Simulation summary

Formula, Case, Functional, Remark, "ε∞,⊥", "ε∞,∥"
"wz-AlN:Zn,Si with 4.17% Zn and 4.17% Si as percentages of all cation sites", "0 GPa, Al44Zn2Si2N48 quasirandom supercell, single configuration", r2SCAN meta-GGA, the same calculation in r2SCAN+rVV10 missed its lab check, 4.24, 4.43
"layer-ordered wurtzite AlN with In on 25% of cation sites, filling one basal plane after the next adjacent one", fully relaxed Al36In12N48 supercell, HSE06 hybrid DFT, the same calculation in r2SCAN+rVV10 missed its lab check, 4.63, 4.91
"wz-AlN:Mg,Hf with 8.33% Mg and 8.33% Hf as percentages of all cation sites", "(0001)-oriented film at 0% biaxial strain, single Al40Mg4Hf4N48 special quasirandom structure", r2SCAN+rVV10, this method missed its lab check, 4.49, 4.74
wurtzite AlN with B on 8.33% of the cation sites and Lu on 8.33% of the cation sites, "stress-free, one quasi-random Al40B4Lu4N48 cell", r2SCAN meta-GGA, the same calculation in r2SCAN+rVV10 missed its lab check, 4.53, 4.66
"wz-GaN:Zn,Si with 8.33% Zn and 8.33% Si as percentages of all cation sites", "(0001)-oriented film at 0% biaxial strain, single Ga40Zn4Si4N48 special quasirandom structure", r2SCAN meta-GGA, the same calculation in r2SCAN+rVV10 missed its lab check, 5.34, 5.53
"wz-AlN:Ca,Hf with 8.33% Ca and 8.33% Hf as percentages of all cation sites", "(0001)-oriented film at -2% biaxial strain, single Al40Ca4Hf4N48 special quasirandom structure", DFT (PBEsol), the same calculation in r2SCAN+rVV10 missed its lab check, 5.00, 5.28
Er-doped wurtzite AlN with Er on 4.17% of cation sites, "0 GPa, Al46Er2N48 quasirandom supercell, single configuration", DFT (PBEsol), the same calculation in r2SCAN+rVV10 missed its lab check, 4.69, 4.91
Sc-doped wurtzite AlN with Sc on 8.33% of cation sites, "(0001)-oriented film at +2% biaxial strain, single Al44Sc4N48 special quasirandom structure", DFT-LDA, the same calculation in r2SCAN+rVV10 missed its lab check, 4.73, 4.96